{"formula": "amorphous SiO2", "case": "reaction Si-O + HBr → Si-Br + H-O of one molecule with one Si-O bond, at one 1.63 Å bond picked for a low transition state, with the attacked Si bonded to 4 O, and the leaving O to 2 Si at an angle of 122° to the bond", "xc": "transition-state theory on r2SCAN+rVV10", "remark": "not checked against measurements; a learned potential made the glass; may be several orders of magnitude too high; rough, as the saddle's unstable mode wasn't resolved; no tunnelling or back reaction", "log10 of the reaction rate constant k in s⁻¹ at 25 °C, starting from the molecular precursor state beside the bond": -11.1, "log10 per-bond rate (s⁻¹, equilibrated with 1 bar of gas, 25 °C)": -11.1}
{"formula": "the reaction Me-amd* + CH3CH2OH* → HMe-amd* + CH3CH2O* on Rh(111)", "case": "HMe-amd: N,N'-dimethylacetamidine, Me-amd: N,N'-dimethylacetamidinate", "xc": "harmonic transition-state theory on optB88-vdW//rev-vdW-DF2", "remark": "the same calculation in rev-vdW-DF2 missed its lab check on barriers", "common logarithm of the rate constant of the forward reaction in s⁻¹ per site, at 200 °C and unit coverages": 9.3, "common logarithm of the rate constant of the forward reaction in s⁻¹ per site, at 300 °C and unit coverages": 9.4, "common logarithm of the rate constant of the forward reaction in s⁻¹ per site, at 400 °C and unit coverages": 9.5, "log10 of the reverse rate constant in s⁻¹ at 300 °C, per site at unit coverages": 10.8}
{"formula": "perovskite SrTiO3", "case": "(001) film clamped to the lattice of SrIrO3, space group Ima2, pseudocubic axes a ≤ b", "xc": "LDA", "remark": "not checked against measurements; its symmetry isn't settled", "a [Å]": 3.894, "cell length b [Å]": 3.894, "lattice constant c [Å]": 3.823, "V/Z [Å³]": 57.97, "⟨B–X–B⟩ angle (B = octahedral cation, X = bridging anion) [deg]": 169.4}
{"formula": "amorphous indium gallium zinc oxide with an atomic ratio of In:Ga:Zn = 2:1:2", "case": "O atom (bonded to 1 In and 2 Zn; to 1 In, 1 Ga and 2 Zn without the defect; 3.90 Å from the defect) at an O vacancy (charge +2; the missing O was bonded to 2 In and 1 Zn; nearest metals In at 2.1 Å, In at 2.4 Å, Zn at 2.7 Å, Ga at 3.1 Å and Zn at 3.4 Å)", "xc": "LAK on r2SCAN geometries", "remark": "such values missed their lab check; a learned potential made the glass", "C_Q(¹⁷O) [MHz]": 2.96}
{"formula": "cleavage of hydrogen from surface-bound CHOH, with COH and H both staying adsorbed, on RuAl(100) terminated by aluminum", "xc": "r2SCAN+rVV10//rev-vdW-DF2", "remark": "the same calculation in rev-vdW-DF2 missed its lab check", "intrinsic activation energy of the surface step, from the adsorbed reactant [eV]": 1.20}
{"formula": "isolated Al2O3(001) slab of 4 cation layers built from the θ phase (C2/m)", "case": "indexed on a 11.8 × 2.9 × 5.6 Å cell, bare", "xc": "r2SCAN+rVV10", "remark": "not checked against measurements; it may have no barrier to the lower form; only metastable", "mean bond length of surface oxygen with 2 cation neighbours [Å]": 1.77, "mean QTAIM charge of surface O with 2 nearest-neighbour cations [e]": -1.64, "mean bond length of surface oxygen with 3 cation neighbours [Å]": 1.91, "mean QTAIM charge of surface O with 3 nearest-neighbour cations [e]": -1.65}
{"formula": "4H-silicon carbide", "sg": "P6_3mc, No. 186", "case": "point defect Au_Si, on the hexagonal site of Si, net spin 2 μB at charge +1 and 3 μB at charge 0", "xc": "r2SCAN", "remark": "such energies were too low in their lab check", "vertical photoluminescence energy for electron capture at charge +1 [eV]": 2.13, "Franck-Condon photoionization energy for electron release from charge 0 [eV]": 2.52, "vertical emission energy for radiative hole capture at charge state 0 [eV]": 0.08, "vertical photoionization energy for hole emission from charge state +1 [eV]": 0.48}
{"formula": "the reaction Mo(CH2CHCH2)3(CH2CHCH)* → Mo(CH2CHCH2)3* + CH2CHCH* on Mo(110)", "xc": "rev-vdW-DF2", "remark": "this method puts whole depositions too far uphill", "energy of reaction with all species adsorbed separately [eV]": -0.34}
{"formula": "amorphous Si3N4 with NH2 and NH surface densities of 4.3 and 4.3 nm⁻²", "case": "etch step (*N)3Si(NH2) + HF(g) + NH3(g) → (*N)2SiF(NH2) + *NH + NH3(g) (HF breaking the Si-N back bond, with NH3 as the proton's relay), at the Si that starts bonded to N at 1.72, N at 1.75, N at 1.77 and N at 1.77 Å, whose 1.77 Å bond breaks, 1.16 nm² cell", "xc": "r2SCAN+rVV10", "remark": "its edge-sharing tetrahedra may be unusually reactive; one patch of a glass that a learned potential made; one site of one small amorphous model; the surface is metastable, as it has a lower form", "E_HOMO of the reacted slab (E_vac = 0, any gas product removed) [eV]": -4.70, "lowest unoccupied energy level of the slab relative to vacuum after the reaction step and removal of any gaseous product [eV]": -0.81, "dipole moment change Δμz per cell (z pointing out of the surface, after minus before the step, any volatile product removed) [e Å]": -0.14}
{"formula": "formation of [Ir(OH)2(H2O)4]⁺ by H⁺-coupled single-electron reduction of [Ir(OH)3(H2O)3]⁺ in water", "xc": "ωB97M-V/SMD//B3LYP-D4 with no outer waters", "remark": "this method missed its lab check; the method's mean absolute error on like measurements is 0.49 V", "standard reduction potential E° versus the standard hydrogen electrode [V]": 1.09}
{"formula": "CH3N(CH3)CH2CN(CH2)CH3* on Al/Co-terminated CoAl(110)", "xc": "optB88-vdW//rev-vdW-DF2", "remark": "the same calculation in rev-vdW-DF2 missed its lab check", "formation energy relative to CH4(g), NH3(g) and H2(g) [eV]": 5.24}
{"formula": "hexagonal La2O3", "sg": "P-3m1", "case": "Y on La's site, net spin 0 μB at charge 0 and 1 μB at charge -1", "xc": "r2SCAN", "remark": "one charge would lose its carrier to a band; the host also self-traps holes; such energies were too low in their lab check", "vertical emission energy for radiative hole capture at charge state -1 [eV]": 3.48}
{"formula": "amorphous indium gallium zinc oxide with an atomic ratio of In:Ga:Zn = 2:1:3", "case": "O atom (bonded to 1 Ga and 3 Zn; to 2 Ga and 2 Zn without the defect; 1.98 Å from the defect) at interstitial H (charge +1; as a hydroxyl; nearest metals Zn at 2.3 Å, Zn at 2.4 Å, Ga at 2.5 Å, In at 2.9 Å and In at 2.9 Å)", "xc": "HSE06 on r2SCAN geometries", "remark": "such values missed their lab check; a learned potential made the glass", "C_Q(¹⁷O) [MHz]": -4.48}
{"formula": "amorphous indium gallium zinc oxide with an atomic ratio of In:Ga:Zn = 4:1:1", "case": "O atom (bonded to 3 In and 1 Zn; 3.77 Å from the defect) at interstitial H (charge -1; as a hydroxyl; nearest metals In at 2.6 Å, In at 2.6 Å, Zn at 2.7 Å, In at 2.8 Å and In at 2.8 Å)", "xc": "LAK on r2SCAN geometries", "remark": "such values missed their lab check; a learned potential made the glass; metals trap two of the electrons, and in HSE06 such forms are almost never as stable as charge +1", "C_Q(¹⁷O) [MHz]": 2.50}
{"formula": "gas-phase ion-pair formation e⁻ + TiCl3(StBu) → TiCl2(StBu)⁺ + Cl⁻ + e⁻", "xc": "r2SCAN-D4//ωB97X-D3(BJ)", "remark": "not checked against measurements", "thermodynamic threshold (T = 0 K) [eV]": 7.86}
{"formula": "one Fe atom on free-standing monolayer 1H-MoTe2 with O in place of one Te of the upper face", "xc": "rev-vdW-DF2 on r2SCAN+rVV10 geometries", "remark": "not checked against measurements; a trap on the path costs more to leave; from below, a trap on the path costs more to leave; assumes that the spin changes freely", "Ea for penetration of the sheet from above, from the landing site [eV]": 0.18}
{"formula": "OH-covered Cu2O(100) (5.6 bridging OH per nm²), a model for native Cu oxide", "case": "reaction O-H* + Ru(tmm)(CO)3 → O-Ru(CO)3(tmm·H)* (Ru(tmm)(CO)3 = tricarbonyl(trimethylenemethane)ruthenium) at a full inhibitor layer of aniline (bound by aniline + OH* → C6H6N* + H2O; 4.2 per nm²), 1.43 nm² cell, gas at 10 Pa", "xc": "transition-state theory on rev-vdW-DF2//r2SCAN+rVV10", "remark": "not checked against measurements; from a constrained structure, not a true saddle; the final products' energy is unknown; with estimated vibrations", "log10 of the net rate per site in s⁻¹ at 150 °C, for this reaction in the absence of competing ones": -47.2, "log10 of the net rate per site in s⁻¹ at 250 °C, for this reaction in the absence of competing ones": -38.3, "log10 of the net rate per site in s⁻¹ at 350 °C, for this reaction in the absence of competing ones": -32.3}
{"formula": "amorphous In-Ga-Zn oxide (In:Ga:Zn = 1:2:1)", "case": "O atom (bonded to 3 In and 1 Ga; 2.61 Å from the defect) at an O vacancy (charge 0; the missing O was bonded to 3 In; nearest metals In at 1.8 Å, In at 2.0 Å, In at 2.6 Å, Ga at 3.4 Å and Ga at 4.0 Å)", "xc": "r2SCAN", "remark": "such values missed their lab check; a learned potential made the glass; includes a lasting rearrangement of the glass", "C_Q(¹⁷O) [MHz]": -3.12, "EFG tensor asymmetry": 0.43}
{"formula": "a-In-Zn-O (cation ratio In:Zn = 1:3)", "case": "O atom (bonded to 1 In and 3 Zn; 2.72 Å from the defect) at an O vacancy (charge +2; the missing O was bonded to 1 In and 3 Zn; nearest metals Zn at 2.1 Å, In at 2.2 Å, Zn at 2.3 Å, Zn at 2.4 Å and In at 3.4 Å)", "xc": "r2SCAN", "remark": "not checked against measurements; a learned potential made the glass; includes a lasting rearrangement of the glass; without the cell's charged background, about 0.2 eV higher per unit of positive charge; with the core hole its sign may differ", "initial-state O 1s core-level binding energy shift relative to the O average in the defect-free film [eV]": 0.36, "initial-state chemical shift of the O 1s XPS binding energy from the same atom's defect-free value [eV]": 0.44}
{"formula": "initially bare Si0.5Ge0.5(100), with buckled dimers (p(2×2)), after adsorbing 9.8 F per nm²", "case": "reaction F(g) → F(surface), 1.23 nm² cell", "xc": "r2SCAN+rVV10", "remark": "this method missed its lab check on metals; a rebuilt layer, which a real surface needn't reach; one random arrangement of the alloy", "cumulative average reaction energy up to this coverage, starting from zero [eV]": -5.39}
{"formula": "amorphous form of InGaZnO4", "case": "Ga atom (bonded to 5 O; 3.52 Å from the defect) at interstitial H (charge -1; as a hydroxyl; nearest metals Zn at 2.6 Å, Zn at 2.7 Å, In at 2.7 Å, In at 2.9 Å and Zn at 3.4 Å)", "xc": "r2SCAN", "remark": "such values missed their lab check; a learned potential made the glass; it may ionize in a larger cell; metals trap two of the electrons, and in HSE06 such forms are almost never as stable as charge +1", "C_Q (e²qQ/h) of ⁷¹Ga [MHz]": 16.5, "EFG tensor asymmetry": 0.44}
{"formula": "orthorhombic C2 Re1 Y2", "sg": "Pnma, No. 62", "case": "r2SCAN structure, axes b < a < c", "xc": "r2SCAN", "⟨vF⟩ [×10⁵ m/s]": 3.65}
{"formula": "tetragonal Al3 Ru2", "sg": "I4/mmm, No. 139", "case": "r2SCAN structure", "xc": "PBEsol", "⟨vF⟩ [×10⁵ m/s]": 6.31}
{"formula": "the second transition state in the aqueous oxidation of the Si-Si bond of Si(OH)2F-SiH3 (a cluster model of silicon) by H2O2", "case": "3 further explicit waters, etchant at 1 mol/L, multistep oxidation; at this point: Si-O forms, Si-Si breaks, O-O breaks and H transfer", "xc": "ωB97M-V/SMD//B3LYP-D4", "Si(central)–Si(leaving) Wiberg index": 0.65, "q_IAO(central Si) [e]": 1.67, "charge of the departing Si atom in the intrinsic atomic orbital basis [e]": 0.32}
{"formula": "the gas-phase ion-pair formation e⁻ + AlMe2Br → AlMeBr⁺ + CH3⁻ + e⁻", "xc": "ωB97M-V//ωB97X-D3(BJ)", "remark": "not checked against measurements", "thermodynamic threshold (T = 0 K) [eV]": 10.29}
{"formula": "the gas-phase dissociative ionization e⁻ + HfCpMe3 → HfCpMe2⁺ + CH3 + 2 e⁻", "xc": "B2GP-PLYP-D3(BJ)//ωB97X-D3(BJ)", "remark": "not checked against measurements", "thermodynamic threshold (T = 0 K) [eV]": 9.28}
{"formula": "W(110) (clean surface)", "case": "tris(dimethylamino)(methyl)silane adsorbed, 1.13 nm² cell", "xc": "transition-state theory on r2SCAN+rVV10", "activation energy for molecular desorption from the Arrhenius equation at 250 °C [eV]": 1.91, "log10(A_des / s⁻¹) for molecular desorption at 250 °C": 21.8, "log10 of the rate constant for non-dissociative desorption in s⁻¹ at 150 °C": -0.9, "log10 of the rate constant for non-dissociative desorption in s⁻¹ at 250 °C": 3.4, "log10 of the rate constant for non-dissociative desorption in s⁻¹ at 350 °C": 6.4, "log10 of the rate constant for non-dissociative desorption in s⁻¹ at 450 °C": 8.5}
{"formula": "dimerized Si(100) (2×1) with a monolayer of H, one on each dimer atom", "case": "Hf atom (in C9H17HfN2; bonded to 2 N and 5 C, and to Si of the surface) of the adsorbed product of the step Si-H* + HfCp(NMe2)3 → Si-Hf(C5H5)(NMe2)2* + HNMe2, coverage 0.85 per nm²", "xc": "r2SCAN ΔSCF on r2SCAN+rVV10 geometries", "remark": "its lab check passed, but had no case like this; its calibration, in a metal, may not carry over; the product may have lower forms; less sure for a transition metal in a compound", "Hf 4f7/2 BE (vs. E_vac of the adsorbate-free surface, one-point calibration to experiment) [eV]": 20.35}
{"formula": "Ca/Ti co-doped rocksalt AlN with 8.33% Ca and 8.33% Ti on the cation sites", "case": "stress-free, one quasi-random Al40Ca4Ti4N48 cell", "xc": "HSE06 on r2SCAN+rVV10 geometries", "remark": "the same calculation in r2SCAN+rVV10 missed its lab check", "energy difference from the wurtzite phase, E − E_wurtzite [meV per formula unit]": 257.1}
{"formula": "an antiparallel bilayer of WS2 midway between AbA BaB and AbA CbC stacking", "case": "sites lettered from the bottom, anions in capitals", "xc": "rev-vdW-DF2 in Quantum ESPRESSO on VASP's geometries", "remark": "not checked against measurements; sensitive to the choice of valence shells", "relative energy with respect to AbA BaB stacking [meV per unit cell]": 21.40}
{"formula": "Σ19 (532)[-111] symmetric tilt grain boundary in fcc Ir", "xc": "r2SCAN", "remark": "this method missed its lab check", "interfacial energy of the grain boundary [J/m²]": 1.565, "ΔV/A [Å]": 0.29}
{"formula": "the reaction CH3I* → CH3* + I* on Si-terminated hexagonal MoSi2(10-11)", "xc": "rev-vdW-DF2", "remark": "not checked against measurements; the surface itself rearranges", "energy of reaction with all species adsorbed separately [eV]": -1.73}